With RPBE, we obtain for S at the coincidence interface of Ru(0001) with N-terminated TiN(111) (one solute atom per 1.01 nm², matched at 16:13 surface cells, rotated by 13.9°, TiN strained by 0.3% and 0.3%) (remark: the same calculation in r2SCAN missed its lab check; an idealized interface, with no sites tried inside the TiN) a Rice-Wang change in the work of separation per solute atom (negative if embrittling) (solute on the TiN fracture surface) of 0.28 eV. With RPBE, we obtain for an atom of copper replacing aluminum at the coincidence interface joining the (111) face of Al3Sc to the (0001) face of ruthenium (solute coverage 1 atom per 0.87 nm², 3:13 coincidence cell, 16.1° rotation, Ru strained 2.7% and 2.7%) (remark: the same calculation in r2SCAN missed its lab check; an idealized interface, with no sites tried inside the Ru; the conductor would break within itself first) a Rice-Wang change in the work of separation per solute atom (negative if embrittling) (solute on the Al3Sc fracture surface) of 0.32 eV. With DFT-PBEsol, we obtain for Ru substituting for Sc at the coincidence interface of Al3Sc(111) with N-terminated wurtzite AlN(000-1) (solute coverage 1 atom per 1.16 nm², 4:13 coincidence cell, 13.9° rotation, AlN strained 3.2% and 3.2%) (remark: the same calculation in r2SCAN missed its lab check; an idealized interface, with no sites tried inside the AlN; the fracture surfaces are metastable; the conductor would break within itself first; includes a transfer of charge that parted faces wouldn't have) a Rice-Wang change in the work of separation per solute atom (negative if embrittling) (solute on the AlN fracture surface) of 1.50 eV. With DFT-r2SCAN, we obtain for Sb at the coincidence interface of Cu(111) with N-terminated TiN(111) (one solute atom per 0.66 nm², matched at 4:3 surface cells, rotated by 30°, TiN strained by -2.4% and -2.4%) (remark: this method missed its lab check; an idealized interface, with no sites tried inside the TiN) a Rice-Wang change in the work of separation per solute atom (negative if embrittling) (solute on the TiN fracture surface) of -2.29 eV and a change in the work of separation per area (solute on the TiN fracture surface) of -0.55 J/m².